Computed values

Calculations on ZrSnSe$_4$ (Imm2) with r2SCAN+rVV10 yield a lattice vibrational free energy at 50 K of 25 meV atom⁻¹, a lattice vibrational free energy at 100 K of 19 meV atom⁻¹, a lattice vibrational free energy at 200 K of -5 meV atom⁻¹, a lattice vibrational free energy at 298 K of -41 meV atom⁻¹, a lattice vibrational free energy at 600 K of -193 meV atom⁻¹ and a lattice vibrational free energy at 1000 K of -455 meV atom⁻¹. With DFT-r2SCAN, we obtain for Hf$_2$TiN (Immm) a lattice vibrational free energy at 50 K of 47 meV atom⁻¹, a lattice vibrational free energy at 100 K of 44 meV atom⁻¹, a lattice vibrational free energy at 200 K of 29 meV atom⁻¹, a lattice vibrational free energy at 298 K of 4 meV atom⁻¹, a lattice vibrational free energy at 600 K of -111 meV atom⁻¹ and a lattice vibrational free energy at 1000 K of -320 meV atom⁻¹. With DFT-r2SCAN, we obtain for Eu$_2$SiO$_3$Cl$_2$ (I4/m) a lattice vibrational free energy at 50 K of 58 meV atom⁻¹, a lattice vibrational free energy at 100 K of 54 meV atom⁻¹, a lattice vibrational free energy at 200 K of 38 meV atom⁻¹, a lattice vibrational free energy at 298 K of 13 meV atom⁻¹, a lattice vibrational free energy at 600 K of -101 meV atom⁻¹ and a lattice vibrational free energy at 1000 K of -307 meV atom⁻¹. With r2SCAN+rVV10, we obtain for H$_3$O$_2$ (C2/c) a lattice vibrational free energy at 50 K of 220 meV atom⁻¹, a lattice vibrational free energy at 100 K of 219 meV atom⁻¹, a lattice vibrational free energy at 200 K of 212 meV atom⁻¹, a lattice vibrational free energy at 298 K of 202 meV atom⁻¹, a lattice vibrational free energy at 600 K of 149 meV atom⁻¹ and a lattice vibrational free energy at 1000 K of 41 meV atom⁻¹.